First-principles data

We ran HISS on CsInBr3 (110) (#225) (d_slab = 16.1 Å) and found that its calculated direct gap Eg,dir is 2.219 eV. We ran r2SCAN+D3(BJ) on P substituting for Se (site 2 of 5) in In7GaTe3Se5 (P3m1) (1 in 15) and found that its lattice parameter a is 4.111 Å, its lattice parameter c is 33.97 Å, its mean dopant-site bond length (CN = 3) is 2.522 Å and its change in average atomic volume is -0.778 %. We ran HSE06 on Mn2CrGeN (100) (#140) (d_slab = 10.3 Å) and found that its calculated bandgap is 0.00 eV. We ran PBEsol on a nickel-for-rhodium substitution (Ni(Rh)) (site 2 of 2) in VRh6Al (#123) (on 1 of 24 sublattice sites) and found that its substitution energy is 0.16 eV. When a sheet of MnCr2O8 (P-3) (2 layers) is calculated with r2SCAN+rVV10, the cleavage energy Ecl is 0.31 J/m^2. When a neutral vacant oxygen site (Va(O)) (next to 2 Mg and 4 Ni) in Mg5CuNi2O8 (#123) (32-atom supercell) is calculated with PBEsol, the DOS within ~0.4 eV of EF is 0.266 states/eV per atom, the DOS spin polarization near EF is -7.87 %, the total spin magnetic moment of the cell is 3.099 μB and the largest on-site spin moment is 1.132 μB. When Tl2MnGeCl6 (10-10) (#148) (d_slab = 8.3 Å) is calculated with r2SCAN (remark: not the ground state), the conduction band minimum below the vacuum level is 2.99 eV. When a neutral hydrogen interstitial (H(i)) in Cd2BiAsO6 (#36) (40-atom supercell) is calculated with PBEsol, the calculated widest band gap in the vicinity of the Fermi level is 2.172 eV and the calculated gap between the highest occupied and lowest unoccupied levels is 0.000 eV.